Within RPBE, C substituting for Si at the coincidence interface of Si-terminated NiSi2(111) with Ti-terminated TiN(111) (0.88 nm² of interface per solute atom, surface cell ratio 7:12, relative rotation 10.9°, residual TiN strain -2.8% / -2.8%) (remark: the same calculation in r2SCAN missed its lab check; an idealized interface, with no sites tried inside the TiN; the conductor would break within itself first) is found to have a Δ(2γ_int) per solute atom in the Rice-Wang model, solute on the NiSi2 fracture surface (negative = embrittling) of 1.62 eV.